{"formula": "GaAl2N3", "sg": "I4/mmm", "case": "-2.25% biaxial strain in the (100) plane", "xc": "DFT (PBEsol)", "remark": "doubtful", "mean electron mass [m_e]": 0.36}
{"formula": "3C-SiC", "sg": "F-43m", "case": "-1.2% biaxial strain in the (001) plane", "experiment": "unstrained SiC (zincblende, F-43m): electron mass 0.31 m_e", "xc": "PBEsol+D3(BJ)", "mean electron mass [m_e]": 0.27}